Simulation summary

| Formula | Space group | Method | F<sub>vib</sub>(50 K) [meV/atom] | F<sub>vib</sub>(100 K) [meV/atom] | F<sub>vib</sub>(200 K) [meV/atom] | F<sub>vib</sub>(298 K) [meV/atom] | F<sub>vib</sub>(600 K) [meV/atom] | F<sub>vib</sub>(1000 K) [meV/atom] |
|---|---|---|---|---|---|---|---|---|
| CaAl2Si2-type As<sub>2</sub>BaCd<sub>2</sub> | - | r²SCAN+rVV10 | 20 | 13 | -14 | -53 | -216 | -493 |
| LaSn | Cmcm | r²SCAN | 17 | 10 | -19 | -60 | -231 | -517 |